[r2SCAN+D3(BJ)] orthorhombic VScO2Br2 (Pmm2, orthorhombic): D_calc = 4.179 g cm⁻³, mean nearest-neighbour distance = 2.207 angstrom, average distance between Sc and its 4 nearest neighbours = 2.083 angstrom, average distance between V and its 4 nearest neighbours = 2.056 angstrom
[DD-PBE0] BSCl (P21/m): calculated minimum direct energy gap = 4.464 eV